{"formula": "tetragonal Ag1 Al6 Ir1 Ti1", "sg": "P4mm, No. 99", "case": "fixed TiIrCuAl6 cell", "xc": "DFT (r2SCAN)", "mean nearest-neighbor separation [angstrom]": 2.538, "average Ag-site bond length (10 nearest neighbors) [angstrom]": 2.659}
{"formula": "orthorhombic O2 Sr1", "sg": "Immm, No. 71", "case": "fixed CaO2 cell", "xc": "hybrid DFT (HSE06)", "mean nearest-neighbor separation [angstrom]": 1.772, "average Sr-site bond length (8 nearest neighbors) [angstrom]": 2.416}
{"formula": "rhombohedral B3 Cr1", "sg": "R-3m, No. 166", "case": "fixed WB3 cell", "xc": "DFT (r2SCAN)", "mean nearest-neighbor separation [angstrom]": 1.867, "average Cr-site bond length (12 nearest neighbors) [angstrom]": 2.333}
{"formula": "monoclinic S2 Se1 Sr6 Te3", "sg": "C2, No. 5", "case": "fixed Ca6SeTe3S2 cell", "xc": "DFT (PBEsol)", "mean nearest-neighbor separation [angstrom]": 2.928, "average Sr-site bond length (6 nearest neighbors) [angstrom]": 3.011}